DFT results

Task: estimate the LAK result for V substituting for Nb in TaNbC [P3m1] (11.1% V).
Answer: DOS within ~0.4 eV of EF 0.274 states/eV per atom

Task: estimate the OFR2 result for Ta substituting for Al (Ta_Al) (site 5 of 5) in tetragonal titanium trialuminide [I4/mmm] (4.17% Ta-doped).
Answer: DOS within ~0.4 eV of EF 0.415 states/eV per atom

Q: What does r2SCAN+SOC give for Ba2Au4Zn3Ga [P-4m2]?
A: The DOS within ~0.4 eV of EF is 0.442 states/eV per atom.

Q: What does HSEsol give for Al substituting for Mo (Al_Mo) in triclinic W2TiMoTe8 [P1] (substituted fraction x = 1/4)?
A: The DOS within ~0.4 eV of EF is 0.276 states/eV per atom.